DFT results

Formula & Space group & Case & Method & Share of the equilibrium shape on {100} [%] \\
\hline
MnV & Pm$\bar{3}$m, No. 221 & face: (1 0 0) & r2SCAN+rVV10 & 24 \\